* Al2SiTe (space group I-42d): AFQMC on cohesion (against r2SCAN+rVV10) change in cohesive energy on going from DFT to auxiliary-field QMC -0.09 eV atom⁻¹
* SrY2Te4 (space group C2/m): AFQMC on cohesion (against r2SCAN+rVV10) change in cohesive energy on going from DFT to auxiliary-field QMC -0.11 eV atom⁻¹
* CsCl-type rubidium bromide: AFQMC on cohesion (against r2SCAN+rVV10) change in cohesive energy on going from DFT to auxiliary-field QMC -0.04 eV atom⁻¹
* InGeSbO6 (space group P312): AFQMC on cohesion (against r2SCAN) change in cohesive energy on going from DFT to auxiliary-field QMC 0.01 eV atom⁻¹
* Li3Ca2SbO6 (space group C2/m): AFQMC on cohesion (against r2SCAN) change in cohesive energy on going from DFT to auxiliary-field QMC -0.03 eV atom⁻¹
* TlAsO$_{3}$ (space group #4): AFQMC on cohesion (against r2SCAN) change in cohesive energy on going from DFT to auxiliary-field QMC 0.06 eV atom⁻¹
* Ba2MgMoO6 (space group Fm-3m): AFQMC on cohesion (against r2SCAN) change in cohesive energy on going from DFT to auxiliary-field QMC -0.02 eV atom⁻¹
* AgZrNS (space group #31): AFQMC on cohesion (against r2SCAN) change in cohesive energy on going from DFT to auxiliary-field QMC 0.12 eV atom⁻¹
* Ag$_{2}$GaIO$_{6}$ (space group #146): AFQMC on cohesion (against r2SCAN+rVV10) change in cohesive energy on going from DFT to auxiliary-field QMC -0.18 eV atom⁻¹
* aluminium orthoborate (AlBO$_{3}$) (space group #15): AFQMC on cohesion (against r2SCAN) change in cohesive energy on going from DFT to auxiliary-field QMC -0.03 eV atom⁻¹
* stannite Cu$_{2}$HgSiTe$_{4}$ (space group #121): AFQMC on cohesion (against r2SCAN+rVV10) change in cohesive energy on going from DFT to auxiliary-field QMC -0.18 eV atom⁻¹
* Tl$_{2}$SrAs$_{2}$O$_{7}$ (space group #166): AFQMC on cohesion (against r2SCAN) change in cohesive energy on going from DFT to auxiliary-field QMC 0.03 eV atom⁻¹
* ordered Ge$_{0.5}$Si$_{0.5}$O$_{2}$ (space group #82): AFQMC on cohesion (against r2SCAN) change in cohesive energy on going from DFT to auxiliary-field QMC 0.03 eV atom⁻¹
* TeSeO$_{4}$ (space group #46): AFQMC on cohesion (against r2SCAN) change in cohesive energy on going from DFT to auxiliary-field QMC -0.04 eV atom⁻¹
* gallium orthoniobate (GaNbO$_{4}$) (space group #12): AFQMC on cohesion (against r2SCAN) change in cohesive energy on going from DFT to auxiliary-field QMC 0.01 eV atom⁻¹
* Zn$_{4}$O$_{2}$NF (space group #82): AFQMC on cohesion (against r2SCAN) change in cohesive energy on going from DFT to auxiliary-field QMC -0.03 eV atom⁻¹
* anti-Ruddlesden-Popper Ba$_{4}$Sb$_{2}$O: AFQMC on cohesion (against r2SCAN) change in cohesive energy on going from DFT to auxiliary-field QMC -0.08 eV atom⁻¹
* B$_{5}$C$_{2}$ (space group #41): AFQMC on cohesion (against r2SCAN) change in cohesive energy on going from DFT to auxiliary-field QMC -0.16 eV atom⁻¹
* Li$_{4}$Ca$_{2}$MgSi$_{2}$N$_{6}$ (space group #12): AFQMC on cohesion (against r2SCAN) change in cohesive energy on going from DFT to auxiliary-field QMC 0.00 eV atom⁻¹
* zincblende Ge$_{0.5}$Si$_{0.5}$: AFQMC on cohesion (against r2SCAN+rVV10) change in cohesive energy on going from DFT to auxiliary-field QMC -0.05 eV atom⁻¹
* LiCaCuS$_{2}$ (space group #156): AFQMC on cohesion (against r2SCAN) change in cohesive energy on going from DFT to auxiliary-field QMC -0.11 eV atom⁻¹
* InAl3N4 (space group Cm): AFQMC on cohesion (against r2SCAN) change in cohesive energy on going from DFT to auxiliary-field QMC 0.07 eV atom⁻¹
* Cs$_{2}$SrTe$_{2}$ (space group #72): AFQMC on cohesion (against r2SCAN) change in cohesive energy on going from DFT to auxiliary-field QMC 0.00 eV atom⁻¹
* CaPt3O6 (space group Cmmm): AFQMC on cohesion (against r2SCAN) change in cohesive energy on going from DFT to auxiliary-field QMC -0.05 eV atom⁻¹
* rock-salt ScN (space group Fm-3m): AFQMC on cohesion (against r2SCAN) change in cohesive energy on going from DFT to auxiliary-field QMC -0.19 eV atom⁻¹
* YSc$_{3}$O$_{6}$ (space group #146): AFQMC on cohesion (against r2SCAN) change in cohesive energy on going from DFT to auxiliary-field QMC -0.02 eV atom⁻¹
* CuGa2PN4 (space group I-42m): AFQMC on cohesion (against r2SCAN) change in cohesive energy on going from DFT to auxiliary-field QMC 0.07 eV atom⁻¹
* Y$_{4}$N$_{2}$SeS$_{2}$ (space group #12): AFQMC on cohesion (against r2SCAN) change in cohesive energy on going from DFT to auxiliary-field QMC 0.13 eV atom⁻¹
* ZnGaON (space group #26): AFQMC on cohesion (against r2SCAN) change in cohesive energy on going from DFT to auxiliary-field QMC 0.05 eV atom⁻¹
* K2Mg2TeO6 (space group C2/m): AFQMC on cohesion (against r2SCAN) change in cohesive energy on going from DFT to auxiliary-field QMC -0.04 eV atom⁻¹
* magnesium molybdate (MgMoO$_{4}$) (space group #216): AFQMC on cohesion (against r2SCAN) change in cohesive energy on going from DFT to auxiliary-field QMC -0.07 eV atom⁻¹
* LiSiBO$_{4}$ (space group #82): AFQMC on cohesion (against r2SCAN) change in cohesive energy on going from DFT to auxiliary-field QMC 0.01 eV atom⁻¹